- ErCu2Ga2 intermetallic (I4/mmm): r²SCAN (remark: 4f moments left out) net magnetic moment μ 0.00 μB per atom
- Cu3RhCl6 (R3): GGA-PBEsol net magnetic moment μ 0.00 μB per atom
- monoclinic ScOF (P21/c): r2SCAN+D4 net magnetic moment μ 0.00 μB per atom
- cadmium aluminum sulfide (CdAl2S4) (P21): r²SCAN net magnetic moment μ 0.00 μB per atom
- NaBaMgAg intermetallic (P4/nmm): r²SCAN net magnetic moment μ 0.00 μB per atom
- K2NiF4-type Ba2O4Ru (I4/mmm): r2SCAN+rVV10 (remark: the magnetic order is undecided) net magnetic moment μ 0.29 μB per atom
- KBi2CuS4 (P21/m): r²SCAN net magnetic moment μ 0.00 μB per atom
- wolframite-type MgWO4 (P2/c): rev-vdW-DF2 net magnetic moment μ 0.00 μB per atom
- actinium osmium boride (AcOs2B2) (Fddd): r²SCAN net magnetic moment μ 0.00 μB per atom
- lead magnesium fluoride (PbMgF6) (R-3): r2SCAN+rVV10 net magnetic moment μ 0.00 μB per atom
- OPb2S (C2/c): r2SCAN+rVV10 net magnetic moment μ 0.00 μB per atom
- sodium molybdenum oxide (Na2MoO4) (Cmcm): r2SCAN+U net magnetic moment μ 0.00 μB per atom
- scandium lead boride (Sc3PbB) (Pm-3m): r2SCAN+rVV10 net magnetic moment μ 0.00 μB per atom
- CaLa (P4/mmm): r²SCAN (remark: the magnetic order is undecided) net magnetic moment μ 0.11 μB per atom
- AlBMo MAB phase (Cmcm): r²SCAN net magnetic moment μ 0.00 μB per atom
- ThAu2Ga2 (I4/mmm): GGA-PBE net magnetic moment μ 0.00 μB per atom
- cerium boride (CeB2) (P6/mmm): GGA-PBE net magnetic moment μ 0.00 μB per atom
- 2H-BaNiO3 (P63/mmc): r2SCAN+U net magnetic moment μ 0.00 μB per atom
- zinc-blende AsGa: r2SCAN+rVV10 net magnetic moment μ 0.00 μB per atom
- DyAlO3 (R-3c): r²SCAN (remark: 4f moments left out) net magnetic moment μ 0.00 μB per atom
- sillimanite (Al2O5Si) (Pnma): r²SCAN net magnetic moment μ 0.00 μB per atom
- thorium tin sulfide (ThSnS4) (I41/a): r2SCAN+rVV10 net magnetic moment μ 0.00 μB per atom
- lithium nickel fluoride (Li2NiF4) (Cmmm): r²SCAN net magnetic moment μ 0.00 μB per atom
- magnesium nickel antimonide (MgNiSb) (Pnma): r²SCAN net magnetic moment μ 0.00 μB per atom